{"compound": "Mg2Si", "space_group": "Fm-3m", "system": "Co substituting for Mg, 1 in 16", "method": "PBEsol+DMFT", "max. long-lived d moment (PM state) [μB]": 1.643, "maximum equal-time d-shell moment [μB]": 1.950}
{"compound": "YScN₂", "space_group": "Pmmm", "system": "neutral vacancy on the Sc sublattice (site 2 of 2), periodic cell with 24 atoms", "method": "HSEsol", "remark": "doubtful: the moment doesn't fit the electron count, so bands are partly filled on this k-mesh", "calculated widest DOS gap near the Fermi level E_F [eV]": 0.365, "calculated gap between the highest occupied and lowest unoccupied levels [eV]": 0.000, "total spin moment per cell [μB]": 2.727, "maximum local spin moment [μB]": 0.372}
{"compound": "Zn₂Sn₂As₂PSb", "space_group": "P1", "method": "GGA-PBEsol", "average volume per atom [Å³/atom]": 25.7}
{"compound": "Cr2B", "space_group": "Fddd", "system": "(010) surface, 3.6 Å film", "method": "r²SCAN", "E_vac − E_F [eV]": 4.12, "expt.": "Cr2B (Fddd): work function = 2.46 eV (extrapolated to 0 K from linear high-temperature dependence)"}
{"compound": "BaPt₂GeBi", "space_group": "P2₁/m", "system": "(1 0 0) face, t_film = 19.1 Å", "method": "MS-PBEl", "remark": "doubtful: it includes the strain energy of another functional's geometry", "γ_surf [J m⁻²]": 0.60}
{"compound": "ordered Hg₀.₇₅Zn₀.₂₅Se", "space_group": "I4̄2m", "system": "(1 0 0) face, t_film = 6.0 Å", "method": "GGA-PBEsol", "calculated lowest direct band-gap energy E_dir [eV]": 1.192}
{"compound": "Ca₂LaTaO₆", "space_group": "C2/m", "system": "(0 1 0) face, t_film = 5.9 Å", "method": "r²SCAN+D3(BJ)-ATM", "γ_surf [J m⁻²]": 1.10}
{"compound": "Pb₂HgS₃", "space_group": "C2/m", "method": "r²SCAN", "average volume per atom [Å³/atom]": 25.8}
{"compound": "Y₂IrNi₃Ga₄", "space_group": "P4̄m2", "system": "neutral vacancy on the Ga sublattice (site 3 of 3), periodic cell with 30 atoms", "method": "HSE", "electronic DOS in a window of about ±0.4 eV centered on the Fermi energy [states/eV per atom]": 0.459}
{"compound": "In₂AlGa₅P₆Sb₂", "space_group": "Cm", "method": "PET-OMAD-S (machine-learned potential)", "Voigt–Reuss–Hill shear modulus [GPa]": 30.99, "Young's modulus (Voigt–Reuss–Hill average) [GPa]": 80.25, "maximum zone-centre phonon frequency ω_max of the modelled cell [1/cm]": 427.0, "E_mix (ref. InGa₃P₃Sb and InAl₃P₃Sb, both P3m1) [meV/atom]": 13.16, "Poisson's ratio (Hill)": 0.295, "Vickers hardness H_V from an empirical formula [GPa]": 4.679}
{"compound": "K2NiF4-type calcium orthosilicate", "space_group": "I4/mmm", "method": "HSE", "calculated widest DOS gap near the Fermi level E_F [eV]": 6.145, "calculated gap between the highest occupied and lowest unoccupied levels [eV]": 6.145}
{"compound": "Ga₆Al₃As₅TeSb₃", "space_group": "Cm", "system": "closely spaced impurity pair", "method": "r²SCAN+D3(BJ)-ATM", "calculated gap between the highest occupied and lowest unoccupied levels [eV]": 0.000}
{"compound": "Sr₂ZrSnO₆", "space_group": "P2₁/c", "system": "(0 1 0) face, t_film = 5.8 Å", "method": "HSE", "calculated energy gap [eV]": 4.30}
{"compound": "FeRh₄ZnIn₂", "space_group": "P4/mmm", "method": "r²SCAN", "electronic DOS in a window of about ±0.4 eV centered on the Fermi energy [states/eV per atom]": 0.283, "spin polarization P close to the Fermi level [%]": -29.49, "Voigt–Reuss–Hill shear modulus [GPa]": 79.44, "Young's modulus (Voigt–Reuss–Hill average) [GPa]": 208.9, "second-order elastic constant C11 [GPa]": 305.1, "second-order elastic constant C12 [GPa]": 111.1}
{"compound": "TiV₂Mo", "space_group": "Fm3̄m", "system": "(1 1 0) face, t_film = 6.5 Å", "method": "r²SCAN", "γ_surf [J m⁻²]": 2.45}
{"compound": "Pt₂AuCu", "space_group": "P6₃/mmc", "system": "(112̄0) face, t_film = 5.5 Å", "method": "GGA-PBEsol", "electronic DOS in a window of about ±0.2 eV centered on the Fermi energy [states/eV per atom]": 0.960}